Calculated properties

intermetallic PdNi2AgIn2 (Cmmm) by rMS-RPBEl -> computed VBM–CBM gap 0.0 eV
delafossite YCuO2 (R-3m), -1% biaxial strain in the (11-20) plane by DD-RSH-CAM+SOC -> computed VBM–CBM gap 4.8 eV; vs experiment: unstrained YCuO2 (phase not stated): optical gap = 3.5 eV
WMoGe2Si2 (Cm) by hybrid DFT (HSE06) -> computed VBM–CBM gap 0.0 eV
zirconium hafnium nitride ZrHfN2 (Pmmn) by hybrid DFT (HSE06) -> computed VBM–CBM gap 0.0 eV